A neutral N vacancy in Hf2TiCN2 [P-3m1] (24-atom cell) was studied in LDA, where its density of states within about 0.4 eV of the Fermi level equals 0.334 states/eV per atom. cubic Mn₁₂Si₃Ge [Pm-3m] was studied in PBEsol (remark: doubtful), where its density of states within about 0.4 eV of the Fermi level equals 0.830 states/eV per atom, its spin polarisation near the Fermi level equals 73.56 %, its largest spin moment on one atom equals 2.379 μB and its energy of mixing from Mn3Si and Mn3Ge in the Fm-3m structure equals 2.498 meV/atom. Within RPBE, the In_Ag defect in hexagonal AgMo₂KC₂ [P-6m2] (1 in 4) (remark: doubtful) is found to have a density of states within about 0.4 eV of the Fermi level of 0.637 states/eV per atom. Within PBE, the Zr_Hf defect in Hf₂CSn MAX phase [P6₃/mmc] (25% Zr) is found to have a density of states within about 0.4 eV of the Fermi level of 0.366 states/eV per atom. A free-standing 2D crystal of Sn₂GeTeSe₅ was studied in r²SCAN, where its density of states within about 0.4 eV of the Fermi level equals 0.191 states/eV per atom and its energy of mixing from Sn2GeSe6 and Sn2GeTe6 as such sheets equals 17.94 meV/atom. Within LDA, β-tin Si [I41/amd] is found to have a density of states within about 0.4 eV of the Fermi level of 0.388 states/eV per atom. Within PBEsol, WC-type TaC [P-6m2] is found to have a density of states within about 0.4 eV of the Fermi level of 0.740 states/eV per atom. Within LDA, Al substituting for Sn in SnGe [F-43m] (25% Al) is found to have a density of states within about 0.4 eV of the Fermi level of 0.290 states/eV per atom. Within PBE+D3(BJ), monoclinic Pt₂SSe₃ [P2/m] is found to have a density of states within about 0.4 eV of the Fermi level of 0.224 states/eV per atom. The N_C defect in rhombohedral NbTaC₂ [R-3m] (1 in 14) was studied in WC, where its density of states within about 0.4 eV of the Fermi level equals 0.332 states/eV per atom. cubic Ce [Fm-3m] was studied in PBEsol, where its density of states within about 0.4 eV of the Fermi level equals 2.607 states/eV per atom. The Vac_Cu⁰ defect in hexagonal CuNaAs [P6₃/mmc] (24-atom cell) was studied in r²SCAN (remark: doubtful), where its density of states within about 0.4 eV of the Fermi level equals 0.560 states/eV per atom. The Nᵢ⁰ defect in monoclinic Zr₆CN₅ [P2/m] (24-atom cell) was studied in PBE, where its density of states within about 0.4 eV of the Fermi level equals 0.261 states/eV per atom. C substituting for N in WC-type NbN [P-6m2] (under -0.5% of biaxial strain in the (0001) plane, 3.7% C) was studied in r²SCAN, where its density of states within about 0.4 eV of the Fermi level equals 0.142 states/eV per atom. Within PBEsol, the Vac_Cu⁰ defect in monoclinic Al₇Cu [P2/m] (32-atom cell) is found to have a density of states within about 0.4 eV of the Fermi level of 0.387 states/eV per atom. Within r²SCAN, the Al_Cd defect in rhombohedral CdSiCTe [R3m] (1 in 7) is found to have a density of states within about 0.4 eV of the Fermi level of 0.172 states/eV per atom. A free-standing 2D crystal of Sn₂Hf₂SeS₃Te₄ was studied in PBE, where its density of states within about 0.4 eV of the Fermi level equals 0.243 states/eV per atom and its energy of mixing from HfSnSe2Te2 and HfSnS2Te2 as such sheets equals -1.707 meV/atom. trigonal Si₂CGe [P3m1] was studied in PBEsol+D3, where its density of states within about 0.4 eV of the Fermi level equals 0.152 states/eV per atom. The Pb_Al defect in rhombohedral Al₂Li₃ [R-3m] (1 in 14) was studied in LDA, where its density of states within about 0.4 eV of the Fermi level equals 0.187 states/eV per atom. Within PBEsol, monoclinic WMoNbTaAs₈ [Cm] is found to have a density of states within about 0.4 eV of the Fermi level of 0.328 states/eV per atom and an energy of mixing from TaNbW2As8 and TaNbMo2As8 in the Cm structure of -0.579 meV/atom. C substituting for O in Hf6O [P-31c] (25% C) was studied in r²SCAN, where its density of states within about 0.4 eV of the Fermi level equals 0.544 states/eV per atom. Within PBEsol, the Pb_In defect in tetragonal SnIn₂Ag₃ [P4/mmm] (1 in 8) is found to have a density of states within about 0.4 eV of the Fermi level of 0.352 states/eV per atom. The Vac_S⁰ defect (site 6 of 8) in trigonal Mo₂WNbS₈ [P3m1] (36-atom cell) was studied in GFN1-xTB (tight binding), where its density of states within about 0.4 eV of the Fermi level equals 0.309 states/eV per atom. Within LDA, the Pt_Pd defect in hexagonal NiPdSi [P-62m] (11.1% Pt) is found to have a density of states within about 0.4 eV of the Fermi level of 0.234 states/eV per atom.